First-principles data

Q: What does TASK give for tetragonal ordered MgGe0.5Si0.5N2 (I-4, #82) (remark: doubtful)?
A: The direction-averaged hole mass mh (harmonic mean) is 1.455 m_e.

Q: What does rMS-RPBEl give for monoclinic AgLu3O6 (P2/m, #10) (remark: doubtful)?
A: The direction-averaged hole mass mh (harmonic mean) is 2.008 m_e.

Q: What does GGA-PBEsol give for Sc2InAlN4 (P2/m) (remark: doubtful)?
A: The direction-averaged hole mass mh (harmonic mean) is 0.465 m_e.

Q: What does PBEsol+D3 give for tetragonal AgK2O2Rb (I4/mmm, #139)?
A: The direction-averaged hole mass mh (harmonic mean) is 2.195 m_e.

Q: What does GGA-PBEsol give for tetragonal GeMg2S4 (I-42m, #121) (remark: doubtful)?
A: The direction-averaged hole mass mh (harmonic mean) is 1.414 m_e.

Q: What does GGA-PBEsol give for monoclinic F4SbTl (C2, #5) (remark: doubtful)?
A: The direction-averaged hole mass mh (harmonic mean) is 2.630 m_e.

Q: What does TASK give for orthorhombic ordered Ga0.5Al0.5S (Pnma, #62)?
A: The direction-averaged hole mass mh (harmonic mean) is 0.693 m_e.

Q: What does MGGAC give for orthorhombic GeHfO8Si2 (Cmm2, #35)?
A: The direction-averaged hole mass mh (harmonic mean) is 1.702 m_e.

Q: What does PBEsol+D3 give for monoclinic Al3AsIn3P5 (Cm, #8)?
A: The direction-averaged hole mass mh (harmonic mean) is 0.298 m_e.

Task: estimate the r²SCAN result for tetragonal BeCdGe2P4 (I-4, #82).
Answer: direction-averaged hole mass mh (harmonic mean) 0.246 m_e

Task: estimate the r²SCAN result for orthorhombic ordered Rb0.5K0.5AuSe0.25S0.75 (Imm2, #44).
Answer: direction-averaged hole mass mh (harmonic mean) 0.903 m_e, maximum zone-centre phonon frequency ω_max of the modelled cell 330.7 cm⁻¹ and ΔE_mix vs. Amm2 RbKAu2S2 and Amm2 RbKAu2Se2 3.010 meV per atom

Q: What does LMBJ give for tetragonal Al4Sb2SnTe (I-42m, #121)?
A: The direction-averaged hole mass mh (harmonic mean) is 0.239 m_e.

Q: What does mBEEF give for PbTi2SnO6 (Amm2) (remark: doubtful)?
A: The direction-averaged hole mass mh (harmonic mean) is 0.790 m_e.

Q: What does r²SCAN+D3(BJ)-ATM give for tetragonal Al2BiLaO6 (I4mm, #107) (remark: doubtful)?
A: The direction-averaged hole mass mh (harmonic mean) is 1.124 m_e.

Q: What does r²SCAN+D3(BJ)-ATM give for orthorhombic Ca2KO5Ta (Immm, #71) (remark: doubtful)?
A: The direction-averaged hole mass mh (harmonic mean) is 2.013 m_e.

Q: What does r²SCAN give for triclinic ordered ZnSi0.25Ge0.75N2 (P1, #1)?
A: The direction-averaged hole mass mh (harmonic mean) is 0.685 m_e, the maximum zone-centre phonon frequency ω_max of the modelled cell is 850.1 cm⁻¹ and the ΔE_mix vs. Pna21 ZnSiN2 and Pna21 ZnGeN2 is 3.945 meV per atom.

Q: What does GGA-PBEsol give for rhombohedral BaMgTe2 (R3m, #160)?
A: The direction-averaged hole mass mh (harmonic mean) is 0.261 m_e, the Hill shear modulus is 19.58 GPa, the isotropic Young's modulus in the Voigt–Reuss–Hill (VRH) scheme is 50.30 GPa, the elastic tensor component C11 is 57.87 GPa and the elastic tensor component C12 is 29.14 GPa.

Q: What does r²SCAN give for rhombohedral ordered Cd0.5Mg0.5Se0.25Te0.75 (R3m, #160)?
A: The direction-averaged hole mass mh (harmonic mean) is 0.358 m_e.

Q: What does DFT-LDA give for ScSbSe3 (P21/m)?
A: The direction-averaged hole mass mh (harmonic mean) is 0.462 m_e, the Hill shear modulus is 16.34 GPa, the isotropic Young's modulus in the Voigt–Reuss–Hill (VRH) scheme is 42.62 GPa and the Poisson's ratio from the Hill-averaged bulk and shear moduli is 0.304.

Q: What does rMS-RPBEl give for orthorhombic Fr2S3 (Cmc2_1, #36) (remark: doubtful: it relaxed to a cell whose proportions differ from the given one's by over 8%)?
A: The direction-averaged hole mass mh (harmonic mean) is 5.467 m_e.

Task: estimate the r²SCAN result for cubic ordered Mg0.25Zn0.75Se (P-43m, #215).
Answer: direction-averaged hole mass mh (harmonic mean) 0.340 m_e

Task: estimate the GGA-PBEsol result for rhombohedral RbSeTl (R3m, #160).
Answer: direction-averaged hole mass mh (harmonic mean) 0.843 m_e, Hill shear modulus 7.15 GPa, isotropic Young's modulus in the Voigt–Reuss–Hill (VRH) scheme 18.73 GPa, elastic tensor component C11 22.86 GPa and elastic tensor component C12 10.63 GPa

Task: estimate the r²SCAN+rVV10 result for rhombohedral Br3H4NSn (R3, #146).
Answer: direction-averaged hole mass mh (harmonic mean) 0.290 m_e

Q: What does GGA-PBEsol give for monoclinic GePbSTe (Cm, #8)?
A: The direction-averaged hole mass mh (harmonic mean) is 0.130 m_e.

Task: estimate the DFT-LDA result for rhombohedral Cd2Mg2NaP3 (R-3m, #166).
Answer: direction-averaged hole mass mh (harmonic mean) 0.143 m_e

Task: estimate the SCAN+rVV10 result for tetragonal CdCsNaS2 (I-4m2, #119).
Answer: direction-averaged hole mass mh (harmonic mean) 0.819 m_e

Q: What does DFT-LDA give for trigonal Cl5IP3Rh3 (P31m, #157) (remark: doubtful)?
A: The direction-averaged hole mass mh (harmonic mean) is 1.028 m_e.

Q: What does GGA-PBEsol give for trigonal F6LiRbTe (P312, #149) (remark: doubtful)?
A: The direction-averaged hole mass mh (harmonic mean) is 6.945 m_e.

Task: estimate the PBEsol+D3 result for tetragonal GaInSe4Zn (I-4, #82).
Answer: direction-averaged hole mass mh (harmonic mean) 0.262 m_e

Q: What does r²SCAN give for trigonal CdCl6RhTl (P312, #149) (remark: doubtful: two programs disagree under PBEsol)?
A: The direction-averaged hole mass mh (harmonic mean) is 4.156 m_e.

Q: What does GGA-PBEsol give for CsK3Te2 (P-4m2)?
A: The direction-averaged hole mass mh (harmonic mean) is 1.916 m_e, the Hill shear modulus is 5.35 GPa, the isotropic Young's modulus in the Voigt–Reuss–Hill (VRH) scheme is 14.15 GPa, the elastic tensor component C11 is 20.73 GPa and the elastic tensor component C12 is 10.31 GPa.

Task: estimate the GGA-PBEsol result for orthorhombic Al2InP3 (Imm2, #44).
Answer: direction-averaged hole mass mh (harmonic mean) 0.320 m_e, Hill shear modulus 40.81 GPa, isotropic Young's modulus in the Voigt–Reuss–Hill (VRH) scheme 104.6 GPa, Poisson's ratio from the Hill-averaged bulk and shear moduli 0.282 and empirical-model Hv 6.163 GPa